First-principles data

Y3Ir2In4 (P-6, no. 174); DFT (r2SCAN); NN Ir–In separation: 2.77 angstrom; NN Y–Ir separation: 2.92 angstrom; nearest-neighbour spacing d(In–In): 2.96 angstrom
SrZn2In2 (I4/mmm, no. 139); DFT (r2SCAN); Zn quadrupolar coupling magnitude: 6.90 MHz; highest Zn NQR frequency: 2.07 MHz; zz component of the In electric-field-gradient tensor in its principal axis system: -7.78 ×10²¹ V/m²; asymmetry parameter of the electric field gradient at In: 0.00; In quadrupolar coupling magnitude: 145 MHz; highest In NQR frequency: 24.2 MHz
SrGaGe2 (P-3m1, no. 164); DFT (r2SCAN); number of electrons in occupied 4s states per Ga atom: 1.1; centre of gravity of the occupied Ga 4s states with respect to the Fermi energy: -7.09 eV; number of electrons in occupied 4p states per Ga atom: 1.9; centre of gravity of the occupied Ga 4p states with respect to the Fermi energy: -4.48 eV; number of electrons in occupied 4s states per Ge atom: 1.4; centre of gravity of the occupied Ge 4s states with respect to the Fermi energy: -8.75 eV
MnPaSe3 (Cmcm, no. 63); DFT (r2SCAN); Mn-site μ_spin magnitude (incl. SOC): 4.28 Bohr magnetons; Pa-site μ_spin magnitude (incl. SOC): 0.79 Bohr magnetons